Relaxed structures from a DFT study of these cases:
- solid Sr(diglyme)(C2H12B2N)2 (C2H12B2N has SMILES [BH3-][N+]([BH3-])(C)C); molecular crystal, hypothetical packing copied from the Ca analogue
- gaseous Sr(diglyme)(C2H12B2N)2 (C2H12B2N has SMILES [BH3-][N+]([BH3-])(C)C); hypothetical packing copied from the Ca analogue

They can include metastable forms, forms that only their symmetry keeps from distorting, and reference structures, such as a clean host or a free molecule. Many lattices were held, and may come from another functional.

The crystal (SrB4C10H38N2O3), relaxed in rev-vdW-DF2 with the lattice free:
{"group": "Pnma", "cell": {"a": 10.208, "b": 11.134, "c": 18.353}, "sites": [["B", "4c", 0.0559, 0.25, 0.0735], ["B", "4c", 0.1195, 0.75, 0.1291], ["B", "4c", 0.1203, 0.75, 0.8211], ["B", "4c", 0.1253, 0.25, 0.6134], ["C", "8d", 0.0096, 0.6409, 0.5863], ["C", "8d", 0.081, 0.0376, 0.3968], ["C", "8d", 0.0934, 0.1419, 0.191], ["C", "8d", 0.2215, 0.0583, 0.9337], ["C", "8d", 0.2328, 0.1419, 0.7176], ["H", "4c", 0.0195, 0.25, 0.6451], ["H", "4c", 0.0296, 0.75, 0.1731], ["H", "4c", 0.1327, 0.75, 0.7548], ["H", "4c", 0.1735, 0.25, 0.0609], ["H", "8d", 0.005, 0.1585, 0.0479], ["H", "8d", 0.0266, 0.548, 0.4002], ["H", "8d", 0.0482, 0.0611, 0.1675], ["H", "8d", 0.0503, 0.6336, 0.5306], ["H", "8d", 0.0787, 0.1427, 0.2504], ["H", "8d", 0.0916, 0.6414, 0.6257], ["H", "8d", 0.114, 0.6583, 0.0909], ["H", "8d", 0.1218, 0.0471, 0.3412], ["H", "8d", 0.1357, 0.1591, 0.5756], ["H", "8d", 0.1391, 0.1431, 0.7475], ["H", "8d", 0.1459, 0.0556, 0.9761], ["H", "8d", 0.17, 0.6589, 0.8472], ["H", "8d", 0.1764, 0.047, 0.8794], ["H", "8d", 0.1849, 0.6406, 0.2566], ["H", "8d", 0.1992, 0.142, 0.1794], ["H", "8d", 0.2276, 0.6457, 0.4362], ["H", "8d", 0.2375, 0.0615, 0.6831], ["N", "4c", 0.0314, 0.25, 0.1588], ["N", "4c", 0.2427, 0.25, 0.6704], ["O", "4c", 0.0651, 0.25, 0.4067], ["O", "8d", 0.1876, 0.0376, 0.4483], ["Sr", "4c", 0.2166, 0.75, 0.9761]]}

A free molecule (4 B, 10 C, 38 H, 2 N, 3 O and 1 Sr atoms), relaxed in rev-vdW-DF2:
58
pbc="F F F"
H 0.838 -2.919 -3.306
H -0.229 -2.945 -1.858
H 1.55 -3.112 -1.657
H 0.486 3.369 2.927
H -0.497 1.863 2.908
H 1.278 1.763 3.176
H 2.888 -1.087 -1.96
H 2.221 -0.946 -3.63
H 1.958 3.756 1.031
H 2.708 2.127 1.226
H 2.973 1.257 -2.823
H 1.178 1.259 -3.017
H 2.877 2.977 -1.118
H 1.077 3.07 -1.222
H 2.532 -3.921 2.376
H 1.278 -3.972 1.096
H 0.84 -4.406 2.777
H 2.436 -2.202 4.08
H 1.112 -0.995 4.048
H 0.744 -2.694 4.474
H -4.801 0.424 -2.419
H -3.212 -0.114 -3.048
H -3.82 1.519 -3.467
H -4.897 2.142 -0.716
H -3.379 2.863 -0.096
H -3.916 3.235 -1.765
H 1.82 -1.658 0.335
H 1.74 -0.22 1.76
H 3.224 -1.579 1.774
H -1.112 -2.828 2.791
H -4.205 -0.175 -0.06
H -1.673 2.622 -2.739
H -0.61 -2.362 0.899
H -0.691 -0.916 2.333
H -2.434 -0.797 -0.782
H -2.515 0.65 0.652
H -1.022 0.776 -2.285
H -1.103 2.218 -0.856
O 0.814 -1.205 -2.112
O 0.626 2.163 1.227
O 1.874 1.146 -1.051
C 0.749 -2.631 -2.244
C 0.474 2.301 2.645
C 2.063 -0.67 -2.57
C 1.875 2.687 0.758
C 2.023 0.835 -2.445
C 1.927 2.548 -0.746
C 1.467 -3.749 2.155
C 1.371 -2.042 3.847
C -3.782 0.749 -2.68
C -3.877 2.458 -0.986
N 1.121 -2.33 2.413
N -3.102 1.292 -1.478
B 2.046 -1.388 1.516
B -0.427 -2.101 2.096
B -3.072 0.168 -0.343
B -1.631 1.763 -1.87
Sr -0.183 -0.039 0.029

A free molecule (4 B, 10 C, 38 H, 2 N, 3 O and 1 Sr atoms), relaxed in rev-vdW-DF2:
58
pbc="F F F"
H 1.138 -2.931 -3.33
H 0.091 -3.052 -1.871
H 1.878 -3.084 -1.689
H 0.899 1.802 3.147
H 0.198 3.426 2.779
H -0.833 1.956 2.669
H 3.059 -0.974 -2.012
H 2.345 -0.854 -3.664
H 1.872 3.739 1.083
H 2.561 2.089 1.316
H 2.959 1.381 -2.829
H 1.166 1.265 -2.988
H 2.938 2.976 -1.006
H 1.152 3.097 -1.239
H 2.667 -3.857 2.366
H 1.605 -3.938 0.926
H 1.01 -4.562 2.495
H 0.694 -1.264 4.029
H 0.486 -3.025 4.279
H 2.141 -2.314 4.158
H -5.092 0.775 -1.648
H -3.853 -0.324 -2.327
H -4.201 1.229 -3.151
H -2.68 3.284 -0.534
H -3.531 3.313 -2.111
H -4.417 2.852 -0.609
H 1.961 -1.52 0.413
H 1.513 -0.229 1.911
H 3.137 -1.407 2.043
H -1.105 -3.226 2.35
H -4.077 0.681 0.62
H -1.78 1.866 -3.219
H -0.434 -2.531 0.586
H -0.869 -1.243 2.103
H -2.66 -0.531 -0.139
H -2.149 1.229 0.747
H -1.396 0.126 -2.285
H -0.842 1.89 -1.445
O 0.996 -1.235 -2.12
O 0.487 2.18 1.128
O 1.907 1.161 -1.037
C 1.037 -2.66 -2.265
C 0.179 2.354 2.518
C 2.192 -0.608 -2.596
C 1.787 2.676 0.786
C 2.049 0.887 -2.44
C 1.958 2.557 -0.709
C 1.626 -3.787 2.013
C 1.104 -2.255 3.793
C -4.126 0.728 -2.174
C -3.455 2.798 -1.141
N 1.078 -2.444 2.321
N -3.076 1.38 -1.352
B 1.991 -1.331 1.63
B -0.434 -2.363 1.815
B -2.995 0.641 0.064
B -1.689 1.313 -2.134
Sr -0.167 -0.106 -0.025
